cleavage of the Si–O bond of Si(OH)₂F-OH by HF in the presence of H₃O⁺ in water, 3 further explicit waters, etchant at 1 mol/L, its parts already together, associative path
functional: r²SCAN-D4/SMD//B3LYP-D4
remark: this method missed its lab check; in ωB97M-V/SMD it lies below a neighboring minimum, so is no barrier from that side
Gibbs energy ΔG of transition state 2 (transfer of hydrogen) relative to the infinitely separated reactants at 25 °C: 21.6 kJ/mol

tetragonal Ti₃Si in P4₂/n
functional: rev-vdW-DF2
enthalpy of formation at 298 K (harmonic approximation): -0.491 eV per atom